Task: estimate the PBEsol result for CuAl2 (I4/mcm) (C16 structure, in tension along [100], other stresses relaxed) (remark: the same calculation in r2SCAN missed its lab check).
Answer: ideal tensile strength (first maximum of the true stress) 11.9 GPa